DFT results

[MACE-MPA-0+D3(BJ) (machine-learned potential)] rhombohedral Sc4AlN5 (R-3m, rhombohedral): bulk modulus B0 = 224 GPa
[DFT-PBE] tetragonal La4InSnGe4 (P4/m, tetragonal): bulk modulus B0 = 59 GPa